| Compound | Case | Functional | Remark | ⁷¹Ga C_Q [MHz] | EFG tensor asymmetry |
|---|---|---|---|---|---|
| amorphous Ga-Zn-O with Ga:Zn = 2:1 | Ga atom (with a share of the trapped electrons; neighbours O at 1.83, 1.83 and 2.00 Å; nearest metal Ga at 2.42 Å; 1.48 Å from the defect) at an O vacancy with one H 3.6 Å away (charge -1; as H on metal; the missing O was bonded to 2 Ga and 1 Zn; the metals nearest to the vacant site are Ga at 1.5 Å, Ga at 1.6 Å, Zn at 2.1 Å, Ga at 3.2 Å and Ga at 3.2 Å) | LAK on r2SCAN geometries | such values missed their lab check; a learned potential made the glass; metals trap two of the electrons; includes a lasting rearrangement of the glass | 27.3 | 0.86 |